Calculated properties

wurtzite aluminium phosphide / MACE-MPA-0 (machine-learned potential) / volume: 20.8 Å³ per atom
cubic PtInSn intermetallic in F-43m, no. 216 / PET-OMat-S (machine-learned potential) / energy of formation: -0.49 eV per atom